First-principles data

| Compound | System | Method | Remark | Gibbs free energy change on adsorption (harmonic) at 200 °C and 10 Pa [eV] | Gibbs free energy change on adsorption (harmonic) at 300 °C and 10 Pa [eV] | Gibbs free energy change on adsorption (harmonic) at 400 °C and 10 Pa [eV] |
|---|---|---|---|---|---|---|
| HF adsorbed on Si-terminated IrSi(011) (axes b < a < c) | - | rev-vdW-DF2 | this method missed its lab check on binding energies | 0.62 | 0.81 | 1.00 |
| SiF4 adsorbed on Mo(111) | - | rev-vdW-DF2 | this method missed its lab check on binding energies | 0.75 | 0.96 | 1.17 |
| tmeda adsorbed on Ni(111) | tmeda: tetramethylethylenediamine | rev-vdW-DF2 | this method missed its lab check on binding energies | -0.07 | 0.24 | 0.54 |
| Ru(0001) with adsorbed RuCl2(CO)3 | - | r2SCAN+rVV10//rev-vdW-DF2 | the same calculation in rev-vdW-DF2 missed its lab check on binding energies; some starts fell apart, so it may be short-lived | -4.03 | -3.75 | -3.47 |
| surface-bound CH4 on silicon-terminated Mo3Si(110) | - | rev-vdW-DF2 | this method missed its lab check on binding energies | 0.64 | 0.79 | 0.94 |
| CH3CCH adsorbed on Hf/N-terminated HfN(100) | - | optB88-vdW//rev-vdW-DF2 | the same calculation in rev-vdW-DF2 missed its lab check on binding energies; the program warned about an electronic state | -0.62 | -0.37 | -0.12 |
| MoCl3 adsorbed on the Si-terminated (10-11) surface of hexagonal MoSi2 | - | rev-vdW-DF2 | this method missed its lab check on binding energies; the surface itself rearranges; some starts fell apart, so it may be short-lived | -2.34 | -2.05 | -1.76 |
| SiH3Cl on Ni-terminated delta-Ni2Si(100) (axes b < a < c) | - | r2SCAN+rVV10//rev-vdW-DF2 | the same calculation in rev-vdW-DF2 missed its lab check on binding energies | -0.89 | -0.63 | -0.38 |
| SiH3N(C(CH3)(NCH3))(CH3) adsorbed on Si-terminated CoSi2(111) | - | optB88-vdW//rev-vdW-DF2 | the same calculation in rev-vdW-DF2 missed its lab check on binding energies | 0.35 | 0.66 | 0.96 |
| Mo2N(001) slab (β phase, Mo/N termination) with CO adsorbed | - | RPBE//rev-vdW-DF2 | the same calculation in rev-vdW-DF2 missed its lab check on binding energies | -0.20 | 0.04 | 0.28 |
| AlH3(N(CH3)3) adsorbed on Ir(111) | - | RPBE//rev-vdW-DF2 | the same calculation in rev-vdW-DF2 missed its lab check on binding energies | -1.98 | -1.71 | -1.45 |
| W(110) with adsorbed BHF2 | - | RPBE//rev-vdW-DF2 | the same calculation in rev-vdW-DF2 missed its lab check on binding energies | 0.63 | 0.89 | 1.14 |
| Rh(111) with adsorbed C2H2 | - | rev-vdW-DF2 | this method missed its lab check on binding energies | -1.62 | -1.36 | -1.11 |
| SiCl3N(CH3)2 adsorbed on Si-terminated TaSi2(10-12) | - | optB88-vdW//rev-vdW-DF2 | the same calculation in rev-vdW-DF2 missed its lab check on binding energies | 0.53 | 0.80 | 1.07 |
| Al(C2H5)2(EtCp) adsorbed on Al/Co-terminated CoAl(110) | - | optB88-vdW//rev-vdW-DF2 | the same calculation in rev-vdW-DF2 missed its lab check on binding energies | -1.18 | -0.83 | -0.49 |
| Al(CH3CH(CH2)CH3)F2/IrAl(110) (Al/Ir-terminated) | - | optB88-vdW//rev-vdW-DF2 | the same calculation in rev-vdW-DF2 missed its lab check on binding energies | -0.92 | -0.63 | -0.34 |